Computed values

| Formula | Functional | Remark | Ea from the adsorbed reactant [eV] |
|---|---|---|---|
| cyclo[CCCHCHCHCH]* → CCHCHCHCHC* on Ru(0001) | r2SCAN+rVV10//rev-vdW-DF2 | the same calculation in rev-vdW-DF2 missed its lab check | 0.81 |